Task: estimate the r²SCAN on HSE06 geometries result for Ge on Al's site next to S on N's site in wurtzite AlN [P63mc] (charge +1, spin 1/2, about Cs symmetry, nucleus: Al with 4 N at 1.88 to 1.90 Å, 4.92 Å from the atom with the most spin, mean of 2 alike) (remark: this charge is never the stable one).
Answer: aluminum-27 nuclear quadrupole coupling eQV_zz/h 1.73 MHz and integrated spin magnetization in the atom's Voronoi volume 0.005 electrons

Q: What does DFT-HSE06 give for a vacancy of O next to a vacancy of O in theta-Al2O3 [C2/m] (charge +1, spin 1/2, on the O site with 3 Al at a mean 1.83 Å and the O site with 3 Al at a mean 1.79 Å, about C1 symmetry, nucleus: Al with 2 O at 1.78 to 1.81 Å, with the most spin) (remark: this charge is never the stable one; the sign means little, as η is near 1)?
A: The aluminum-27 nuclear quadrupole coupling eQV_zz/h is 16.3 MHz and the asymmetry of the EFG tensor is 0.97.